[PBEsol] InSn5GaBi (P4/mmm) (remark: doubtful: the cell and its end members may not have kept one structure): enthalpy of mixing ΔH_mix from the P4/mmm end members In6GaBi and Sn6GaBi = 7.272 meV per atom